{"formula": "niobium molybdenum carbide NbMoC2", "sg": "P-3m1", "xc": "PET-MAD-S 1.6 (machine-learned potential)", "bulk modulus [GPa]": 277}
{"formula": "In2SeS", "case": "neutral S-on-Se antisite (SSe) in a sheet, calculated in a cell of 36 atoms", "xc": "HSE03", "calculated widest gap near the Fermi level [eV]": 2.426, "calculated gap between filled and empty levels [eV]": 2.426}
{"formula": "lead calcium hydride PbCaH4", "sg": "Pmn21", "case": "(100) slab, film 5.4 angstroms in thickness", "xc": "DFT-PBEsol", "distance between the film's outermost nuclei [Å]": 4.345, "shortest distance between two atoms [Å]": 1.983}
{"formula": "InAlN2", "sg": "P3m1", "case": "neutral N interstitial, 36-atom cell", "xc": "DFT-PBE", "net spin moment of the cell [μB]": 0.997, "largest spin moment on one atom [μB]": 0.401}